[DFT (r2SCAN)] reduced-density amorphous InGaZnO4 (ρ = 5.53 g cm⁻³), Ga atom (bonded to 4 O; 2.91 Å from the defect) at an O vacancy holding one H (charge -1; as H on metal; the missing O was bonded to 2 In and 1 Ga; nearest metals Ga at 2.0 Å, In at 2.6 Å, In at 2.9 Å, Ga at 2.9 Å and Zn at 3.3 Å) (remark: not checked against measurements; a learned potential made the glass; metals trap two of the electrons, and in HSE06 such forms are almost never as stable as charge +1; without the cell's charged background, about 0.2 eV higher per unit of positive charge; with the core hole its sign may differ): initial-state Ga 1s binding energy relative to the average for gallium in the defect-free film = 0.05 eV, change in the atom's initial-state Ga 1s binding energy on introducing the defect = 0.19 eV
[hybrid DFT (HSE06)] low quartz (SiO2), substitutional Ag impurity at the Si site (Ag_Si), ground-state structure at each charge state q (remark: the supercell may bias an open shell's anisotropy; not checked against measurements): P_min (q = 0), lowest principal value of the elastic dipole tensor Pij (P > 0 for expansion) = -1.1 eV, intermediate principal elastic dipole component, charge 0 (sign convention: positive = expansive) = 0.6 eV, largest principal value of the elastic dipole tensor in charge state 0 (positive for lattice expansion) = 8.5 eV
[PBEsol ΔSCF on r²SCAN geometries] c-BN, complex formed by a substitutional C impurity at the B site and H at an interstitial site (C_B–H_i), charge 0, atom: C with 1 H at 1.08 Å and 3 N at 1.48 Å, part of the defect (remark: such values missed their lab check): ΔEB(C 1s) relative to C_N (q = -1) = 5.25 eV
[DFT-LDA] an antiparallel bilayer of ZrSe2 midway between AbC AcB and AbC BaC stacking, at -4% biaxial strain, sites lettered from the bottom, anions in capitals (remark: not checked against measurements; rough, as the gap is nearly or fully closed): relative energy ΔE (reference: AbC AcB stacking) = 11.39 meV per unit cell, vertical distance between the nearest atomic planes of adjacent layers = 2.969 Å
[ωB97M-V//ωB97X-D3(BJ)] gas-phase electron-impact dissociative ionization SnCl2I2 + e⁻ → Cl⁺ + SnClI2 + 2e⁻ (remark: not checked against measurements): thermodynamic threshold energy at 0 K = 16.44 eV
[optB86b-vdW on r²SCAN geometries] Mo2C (space group Pbcn), Ni_i migration, setting with a shortest and b longest (remark: not checked against measurements): migration barrier within the (010) plane = 1.57 eV, activation energy for migration in three dimensions = 1.64 eV, formation energy of the highest transition state for Ni migration, referenced to bulk Ni = 4.58 eV
[DFT (r2SCAN)] W (space group Im-3m), freestanding 2.92 nm thick membrane with (110) surface orientation, made, decomposed using atomic-sphere projections, conduction along [1-1-1] at 300 K, film of 13 atomic planes: proportion of the total ballistic conductance G_bal in atomic plane 1, counting from the top = 13.9 %, proportion of the total ballistic conductance G_bal in atomic plane 2, counting from the top = 6.6 %, proportion of the total ballistic conductance G_bal in atomic plane 3, counting from the top = 6.9 %, proportion of the total ballistic conductance G_bal in atomic plane 4, counting from the top = 6.5 %, proportion of the total ballistic conductance G_bal in atomic plane 5, counting from the top = 6.4 %, proportion of the total ballistic conductance G_bal in atomic plane 6, counting from the top = 6.3 %
[DFT (r2SCAN)] Ir (space group Fm-3m), free-standing 1.09 nm thick (110) film, 8 atomic layers, with 9.5 Cl atoms/nm² adsorbed in an ordered layer on the top face (remark: this method missed its lab check on elements' work functions; magnetic here, unlike the bulk, perhaps spuriously): WF (avg. of top and bottom faces) = 5.39 eV
[r²SCAN+rVV10] Si(100)-(2×1), with one H on each dimer atom, reaction Si-H* + Si2Cl6 → Si-Si(SiCl3)Cl2* + HCl, 1.18 nm² cell (remark: not checked against measurements): reaction energy from the separated reactants to the adsorbed products = 0.39 eV, reaction energy from the separated reactants to the separated products = 0.39 eV, product desorption energy = 0.00 eV
[hybrid DFT (HSE06)] C (space group Fd-3m), substitutional S atom (S_C), ground-state structure at each charge state q: variation in defect formation energy with Fermi level at the top of the valence band, charge state +2, isotropic volume change of -1.5% = 335 meV, variation in defect formation energy with Fermi level at the top of the valence band, charge state +2, isotropic volume change of +1.5% = -326 meV, formation energy relative to the unstrained crystal at -2% biaxial strain in the (001) plane, most stable orientation, defect charge +2, Fermi energy at the valence band edge = 1080 meV, formation energy relative to the unstrained crystal at +2% biaxial strain in the (001) plane, most stable orientation, defect charge +2, Fermi energy at the valence band edge = -254 meV, formation energy at -1% strain under [110] uniaxial stress relative to the unstrained crystal, charge state +2, energetically most favourable orientation, Fermi level at the valence band maximum = 298 meV, formation energy at +1% strain under [110] uniaxial stress relative to the unstrained crystal, charge state +2, energetically most favourable orientation, Fermi level at the valence band maximum = -65 meV
[rev-vdW-DF2] CH3NH* → CH3N* + H* on Al/Ir-terminated IrAl(110) (remark: this method missed its lab check): energy barrier for the surface reaction from the adsorbed initial state = 0.86 eV
[scalar-relativistic MP2] free pair of neutral scandium and iodine atoms, lowest-lying state found, measured from the free-atom dissociation limit (remark: not checked against measurements): E_int at R = 0.25 Å = 11318.3 eV, E_int at R = 0.3 Å = 7312.4 eV, E_int at R = 0.35 Å = 4938.5 eV, E_int at R = 0.4 Å = 3473.6 eV, E_int at R = 0.5 Å = 1888.4 eV, E_int at R = 0.6 Å = 1061.8 eV
[DFT (r2SCAN)] Al (space group Fm-3m), jump of one solute Ir atom into a neighboring Al vacancy, 2.83 Å jump with fractional vector 0, 0.5, 0.5 (remark: not checked against measurements): activation barrier for the jump = 1.66 eV
[rev-vdW-DF2] zeta-CoZn13 (remark: not checked against measurements): free energy of formation at 200 °C from harmonic phonons = -0.044 eV per atom, free energy of formation at 300 °C from harmonic phonons = -0.042 eV per atom, free energy of formation at 400 °C from harmonic phonons = -0.040 eV per atom
[HSE06 on r²SCAN geometries] amorphous In-Ga-Zn oxide (In:Ga:Zn = 1:3:2), Ga atom (bonded to 4 O at 1.82 to 1.88 Å), defect-free, quenched sample 1 (remark: such values missed their lab check; a learned potential made the glass; the sign means little, as η is near 1): NQCC C_Q for Ga-71 = -15.4 MHz
[r²SCAN+rVV10] reconstructed clean β-Ga2O3(010) surface after adsorption of 0.7 HCl molecules per nm², surface unit cell of 1.37 nm² (remark: a rebuilt layer, which a real surface needn't reach): mean QTAIM (Bader) atomic charge of added H bonded to 1 O = 0.65 e, mean H-O bond distance for added H coordinated to 1 O = 0.995 Å
[DFT (r2SCAN)] polar orthorhombic (Pca21) Hf0.5Zr0.5O2 with Er on 12.5% of the cation sites and compensating vacancies on 3.12% of the O sites, stress-free, one quasi-random Hf14Zr14Er4O62 cell (remark: not checked against measurements): mean optical dielectric constant = 4.72
[HSE06 on r²SCAN+rVV10 geometries] isolated TiO2(112) slab of 3 cation layers cleaved from bulk anatase (I41/amd), uncovered surfaces (remark: this method missed its lab check; the k-mesh can miss a band edge): IE from the bulk valence band edge (two-face mean) = 8.95 eV
[rev-vdW-DF2] reaction Al(N(CH3)2)(C2H5)2* → Al(N(CH3)2)(C2H5)* + C2H5* on Al/Sc-terminated Al3Sc(111): transition-state Al–C bond length for the bond being broken = 2.77 Å, transition-state imaginary-mode wavenumber with immobile slab atoms, sign dropped = 103 cm⁻¹, net QTAIM charge on the adsorbate in the transition state = -1.10 e, zero-point vibrational energy correction to the forward reaction barrier = -0.03 eV
[r²SCAN+rVV10//rev-vdW-DF2] CH3CCHCCH2 adsorbed on the Co/Si-terminated CoSi2(110) surface (remark: the same calculation in rev-vdW-DF2 missed its lab check): formation energy relative to CH4(g) and H2(g) = 4.35 eV
[r²SCAN-D4/SMD//B3LYP-D4] aqueous cleavage of the Si-N bond of Si(NH2)2F-NHSiH3 (a cluster model of silicon nitride) by H2O2 (keeping its O-O bond), 1 M etchant, 3 more waters treated explicitly, associative channel (remark: this method missed its lab check): free energy of the pre-reaction complex with respect to the isolated reactants at 25 °C = 12.7 kJ mol⁻¹, free energy of the Si–O bond-forming transition state TS1 relative to the isolated reactants at 25 °C = 34.5 kJ mol⁻¹, Gibbs free energy of the first intermediate (adduct) relative to the separated reactants at 25 °C = 19.1 kJ mol⁻¹, free energy of intermediate 2 (an adduct) with respect to the isolated reactants at 25 °C = 31.4 kJ mol⁻¹, ΔG(separated reactants → adduct IM3) at 25 °C = -30.4 kJ mol⁻¹, Gibbs free energy change from the separated reactants to the fourth intermediate (an adduct) at 25 °C = -18.3 kJ mol⁻¹
[ωB97X-D3(BJ)] gaseous Si(SiMe3)F3⁻, doublet, anion of: trifluoro(trimethylsilyl)silane (remark: the ion is at best metastable): R_Si–Si = 2.422 Å, shortest center-to-ligand Si-F distance = 1.653 Å, center-to-ligand d_max(Si–F) = 1.675 Å, smallest F-Si-F angle (at the central atom) = 95 degrees, largest F-Si-F angle (at the central atom) = 104 degrees, smallest F-Si-Si angle (at the central atom) = 97 degrees
[LAK] V-phase Sc2AlSi2, r2SCAN lattice parameters and atomic positions: ρ₀λ product along a (constant mean free path approximation) = 23.0 ×10⁻¹⁶ Ω m², (ρ₀λ)_c, constant mean free path = 20.6 ×10⁻¹⁶ Ω m², resistivity times electron mean free path (same λ for all states, from the directional mean of the conductivity) = 22.1 ×10⁻¹⁶ Ω m²
[r²SCAN + Boltzmann transport with a constant mean free path] CaRh2B2 (space group Fddd), r2SCAN-relaxed structure, a < b < c (remark: this method missed its lab check; the bands' parts of the mean Hall coefficient nearly cancel, so unequal scattering could change even its sign): single-band carrier concentration at 295 K from the absolute value of the mean RH = 0.911 ×10²² cm⁻³, Hall mobility per nm of mean free path at 295 K = 1.71 cm2/V·s